DFT results

formula, system, functional, remark, "gain in integrated IR intensity per cell, taken as that of one line of matching height [km/mol]"
(110)-oriented silicon with hydrogen surface termination outside the reaction site, "gain peak (mostly the Si-H stretch of SiH3 bonded to Ge) in the infrared difference spectrum (after less before, reacting groups only, field normal to the surface, 20 cm-1 line width) of the step SiH4(g) → SiH3* + H* (at two bonded surface atoms (bare Ge and bare Ge)), 1.3 nm² supercell", r²SCAN+rVV10, "not checked against measurements; this method's intensities are noisy on Si and Ge, and weak ones by twofold or more; the product may have lower forms", 34
(101)-oriented alpha-cristobalite SiO2 with 4.9 Q3 Si-OH surface sites per nm², "gain peak (mostly the O-H stretch of hydrogen-bonded OH bonded to Si; the lower in wavenumber of 2 such) in the infrared difference spectrum (after less before, reacting groups only, field normal to the surface, 20 cm-1 line width) of the step O-SiH2I* + H2O → O-SiH2(OH)* + HI (earlier: SiH2I2 binds at O-H and loses I as HI), 1.6 nm² supercell", r²SCAN+rVV10, not checked against measurements; the product may have lower forms, 160